Calculated properties

With RPBE//rev-vdW-DF2, we obtain for the reaction Ru(cymene)(tmm)* → Ru(CH2C(CH)CH2)(cymene)* + H* on Ru(0001) precovered with 10.1 H per nm² (1.59 nm² cell, cymene: p-cymene, tmm: trimethylenemethane) (remark: the search may have missed a lower arrangement of the layer; any barrier to entering the layer is left out; the top lies below the separated reactants or products) a transition-state energy referenced to the vapor-phase reactant of 1.06 eV.
With optB88-vdW//rev-vdW-DF2, we obtain for the reaction HCOOH* → COOH* + H* on Mo(110) precovered with 5.3 Cl per nm² (1.12 nm² cell) (remark: the same calculation in rev-vdW-DF2 missed its lab check on clean surfaces' barriers; the barrier may be too high, as the path starts above the reactants' lowest state; the layer rearranges into a higher form than its reference, and a lower one may exist; any barrier to entering the layer is left out) a transition-state energy referenced to the vapor-phase reactant of -0.64 eV.